{"compound": "A15 Ta₃Sn", "system": "Na_Ta center, 1 in 24", "method": "PET-OMat-S (machine-learned potential)", "substitution energy [eV]": 2.3}
{"compound": "stishovite (SiO2)", "space_group": "P42/mnm", "system": "As substituting for Si, 1 in 8", "method": "MS-PBEl", "remark": "doubtful: it includes the strain energy of another functional's geometry", "substitution energy [eV]": 6.8}
{"compound": "PbGeTeO₆", "space_group": "#149", "system": "S_Te center, 1 in 6", "method": "PET-MAD-S 1.6 (machine-learned potential)", "substitution energy [eV]": 1.4}
{"compound": "ZrNb₃Al₂C₂", "space_group": "#156", "system": "N_C center (next to 3 Nb and 3 Zr), 1 in 8", "method": "r2SCAN+D3(BJ)", "substitution energy [eV]": -1.4}
{"compound": "ZrPtSi", "space_group": "#157", "system": "Bi_Si center (next to 3 Pt and 6 Zr), 1 in 9", "method": "HSE06 hybrid DFT", "remark": "doubtful: it includes the strain energy of another functional's geometry", "substitution energy [eV]": 2.7}
{"compound": "PtTa₂S₆", "space_group": "#12", "system": "Br_S center (site 2 of 3), 1 in 18", "method": "HSE06+D3(BJ)", "substitution energy [eV]": 0.6}
{"compound": "PdIn", "space_group": "#12", "system": "Pb_In center (next to 5 In and 6 Pd), 1 in 15", "method": "HSE06 hybrid DFT", "substitution energy [eV]": 0.6}
{"compound": "NbPd₉Ag₂", "space_group": "#123", "system": "In_Pd center (site 1 of 4), 1 in 18", "method": "PET-MAD-S 1.6 (machine-learned potential)", "substitution energy [eV]": 0.7}
{"compound": "CoAl2S4", "space_group": "I41/amd", "system": "Ge substituting for Al, 1 in 8", "method": "PET-OMat-S (machine-learned potential)", "remark": "not the ground state", "substitution energy [eV]": 2.0}
{"compound": "AlB2-type vanadium diboride", "space_group": "#191", "system": "Cr_V center, 1 in 8", "method": "MACE-MPA-0 (machine-learned potential)", "substitution energy [eV]": 1.1}
{"compound": "LiBaP", "space_group": "#187", "system": "Sc_Ba center, 1 in 8", "method": "optB88-vdW", "remark": "doubtful: it includes the strain energy of another functional's geometry", "substitution energy [eV]": 1.7}
{"compound": "MgBiO3", "space_group": "R3", "system": "Be substituting for Mg (site 1 of 2), 1 in 8", "method": "HSE06 hybrid DFT", "remark": "doubtful: it includes the strain energy of another functional's geometry", "substitution energy [eV]": 1.8}